Within HSE06, the V$_\text{Au}^{×}$ defect (next to 8 Au and 6 Mg) in SnAu$_4$Mg$_2$ [C2/m] (42-atom supercell, elemental reference states) (remark: doubtful: it includes the strain energy of another functional's geometry) is found to have a defect formation energy of 0.67 eV. Within PET-MAD-S 1.6 (machine-learned potential), the V$_\text{Cu}^{×}$ defect (next to 10 Cu and 2 Sn) in SnCu$_7$ [Fm-3m] (Sn-rich limit, 32-atom supercell) is found to have a defect formation energy of 0.69 eV. The V$_\text{Ga}^{×}$ defect in GaIn$_2$Te$_2$Se [I4mm] (30-atom supercell, elemental reference states) was studied in r2SCAN, where its defect formation energy equals -0.11 eV. The V$_\text{S}^{×}$ defect (next to 3 Zr) in NbZr$_3$S$_8$ [R-3m] (24-atom supercell, elemental reference states) was studied in HSE06 (remark: doubtful: it includes the strain energy of another functional's geometry), where its defect formation energy equals 3.85 eV. Within r2SCAN, a neutral Ga interstitial in SrPd₂ZnGa [No. 119] (supercell size: 25 atoms, reference: pure elements) is found to have a defect formation energy of 0.76 eV. Within HSE06, the Mg$_\text{Al}^{×}$ defect in Al$_3$IrMg$_2$ [R-3m] (24-atom supercell, elemental reference states) (remark: doubtful: it includes the strain energy of another functional's geometry) is found to have a defect formation energy of 0.48 eV. Within MACE-MPA-0 (machine-learned potential), the V$_\text{Co}^{×}$ defect (site 3 of 4) in Co$_6$MoTi [Pmm2] (32-atom supercell, elemental reference states) is found to have a defect formation energy of 1.68 eV. The Ti$_\text{Sc}^{×}$ defect (site 3 of 3) in Ti$_3$Sc$_5$N$_8$ [R-3m] (32-atom supercell, elemental reference states) was studied in LDA (remark: doubtful: it includes the strain energy of another functional's geometry), where its defect formation energy equals 0.81 eV. The Au$_\text{i}^{×}$ defect in Al$_4$Au$_4$Ba$_3$ [I-42m] (33-atom supercell, elemental reference states) was studied in HSE06 (remark: doubtful: it includes the strain energy of another functional's geometry), where its defect formation energy equals 0.45 eV. The V$_\text{Cd}^{×}$ defect (site 3 of 6) in Cd$_6$S$_5$Se [Cm] (36-atom supercell, elemental reference states) was studied in WC (remark: doubtful: it includes the strain energy of another functional's geometry), where its defect formation energy equals 3.99 eV. The C$_\text{i}^{×}$ defect in MoHfSi [Pnma] (24-atom supercell, elemental reference states) was studied in PBEsol, where its defect formation energy equals 1.27 eV. The V$_\text{Zn}^{×}$ defect (next to 2 Zn) in AlZn$_3$Sr$_3$ [P-1] (28-atom supercell, elemental reference states) was studied in HSE06 (remark: doubtful: it includes the strain energy of another functional's geometry), where its defect formation energy equals 0.62 eV. The Zn$_\text{Ti}^{×}$ defect (site 2 of 5) in Ga$_3$ZnTi$_{12}$ [P4/mmm] (32-atom supercell, elemental reference states) was studied in r²SCAN+SOC, where its defect formation energy equals -0.05 eV. Within optB88-vdW, a neutral Al-on-Ti antisite in TiRu3Al2 [P4/mmm] (24-atom cell, from the pure elements) (remark: doubtful: it includes the strain energy of another functional's geometry) is found to have a defect formation energy of 0.21 eV. Within LDA, the Cd$_\text{Mg}^{×}$ defect in CdMgS$_2$ [Pmc2$_1$] (32-atom supercell, elemental reference states) (remark: doubtful: it includes the strain energy of another functional's geometry) is found to have a defect formation energy of 1.53 eV. Within r²SCAN-L, the Y$_\text{Sb}^{×}$ defect in Pd$_4$YSb$_2$ [P4$_2$/mnm] (28-atom supercell, elemental reference states) (remark: doubtful: it includes the strain energy of another functional's geometry) is found to have a defect formation energy of 0.47 eV. The Te$_\text{Se}^{×}$ defect in Ag$_2$SrSeTe [P3m1] (30-atom supercell, elemental reference states) was studied in LDA (remark: doubtful: it includes the strain energy of another functional's geometry), where its defect formation energy equals 0.26 eV. The V$_\text{Al}^{×}$ defect (site 3 of 3) in Al$_3$B$_5$N$_5$P$_3$ [Cm] (32-atom supercell, elemental reference states) was studied in PET-OMat-S (machine-learned potential) (remark: doubtful: it includes the strain energy of another functional's geometry), where its defect formation energy equals 4.71 eV. The V$_\text{Ge}^{×}$ defect (site 1 of 3) in SnGe$_5$Te$_6$ [Pm] (24-atom supercell, elemental reference states) was studied in r²SCAN+SOC (remark: doubtful: it includes the strain energy of another functional's geometry), where its defect formation energy equals 0.35 eV. The V$_\text{Mo}^{×}$ defect in Pd$_9$MoMg$_2$ [P4/mmm] (48-atom supercell, elemental reference states) was studied in r2SCAN, where its defect formation energy equals 1.18 eV. A neutral Sb vacancy in AlSbSe4 [C2/m] (36-atom cell, from the pure elements) was studied in SevenNet-0 (machine-learned potential) (remark: doubtful: it includes the strain energy of another functional's geometry), where its defect formation energy equals 2.01 eV. The V$_\text{Se}^{×}$ defect (site 2 of 8) in Mo$_2$WNbSe$_8$ [Cm] (24-atom supercell, elemental reference states) was studied in MACE-MPA-0 (machine-learned potential) (remark: doubtful: it includes the strain energy of another functional's geometry), where its defect formation energy equals 2.52 eV. A neutral P-on-Ge antisite in CaRh2GeP [I4mm] (25-atom cell, from the pure elements) was studied in r2SCAN, where its defect formation energy equals -0.28 eV. Within HSE06, the V$_\text{Ag}^{×}$ defect (site 2 of 2) in CuAg$_3$I$_4$ [I-42m] (32-atom supercell, elemental reference states) (remark: doubtful: it includes the strain energy of another functional's geometry) is found to have a defect formation energy of 1.21 eV. The V$_\text{Ni}^{×}$ defect in Ni$_2$ScP$_2$ [I4/mmm] (25-atom supercell, elemental reference states) was studied in HSE06 (remark: doubtful: it includes the strain energy of another functional's geometry), where its defect formation energy equals 0.92 eV. Within LDA, the Rh$_\text{i}^{×}$ defect in AuRh$_2$Ba$_5$ [Fmmm] (32-atom supercell, elemental reference states) (remark: doubtful: it includes the strain energy of another functional's geometry) is found to have a defect formation energy of 0.51 eV. The Rh$_\text{Ca}^{×}$ defect in AlRh$_3$Ca$_2$Si$_4$ [P-4m2] (30-atom supercell, elemental reference states) was studied in HSE06 (remark: doubtful: it includes the strain energy of another functional's geometry), where its defect formation energy equals 1.30 eV. A neutral Sr-on-Y antisite in Sr3Mg4Y [P4/mmm] (32-atom cell, from the pure elements) was studied in HSE06 (remark: doubtful: it includes the strain energy of another functional's geometry), where its defect formation energy equals 0.23 eV. Within PBEsol, the Ga$_\text{Al}^{×}$ defect (site 3 of 4) in Al$_4$Ga$_3$P$_6$As [R3m] (56-atom supercell, elemental reference states) is found to have a defect formation energy of 0.35 eV. Within PBEsol, the F$_\text{i}^{×}$ defect in c-BN (B-rich limit, 54-atom supercell) is found to have a defect formation energy of 9.79 eV. The Te$_\text{Bi}^{×}$ defect in BiIn$_4$Te$_3$ [I4/mmm] (32-atom supercell, elemental reference states) was studied in PBEsol, where its defect formation energy equals -0.58 eV. Within r²SCAN+rVV10, the La$_\text{Ca}^{×}$ defect in La$_4$Ca$_2$As$_3$N$_2$ [I4/mmm] (33-atom supercell, elemental reference states) is found to have a defect formation energy of -0.43 eV.